{"compound": "Sn on Ga's site with added F near the interface of amorphous Al2O3 on amorphous InGaZnO4", "system": "2.5 Å into the amorphous InGaZnO4 from interface 1", "method": "HISS", "remark": "one site in one model; includes a wider rearrangement of the stack; not checked against measurements", "binding energy (positive if bound) relative to a free F atom (Fermi level at the VBM of amorphous InGaZnO4) [eV]": 1.16, "binding energy (positive if bound) relative to a free F atom (Fermi level at mid-gap of amorphous InGaZnO4) [eV]": 2.94, "binding energy (positive if bound) relative to a free F atom (Fermi level at the CBM of amorphous InGaZnO4) [eV]": 4.71}
{"compound": "F-decorated O vacancy near the interface of amorphous SiO2 on amorphous InGaZnO4 (interface model 2)", "system": "3.2 Å into the amorphous InGaZnO4 from interface 1", "method": "HISS", "remark": "one site in one model; includes a wider rearrangement of the stack; not checked against measurements", "binding energy (positive if bound) relative to a free F atom (charge +1 before and after) [eV]": 6.82, "binding energy (positive if bound) relative to a free F atom (Fermi level at the CBM of amorphous InGaZnO4) [eV]": 5.91}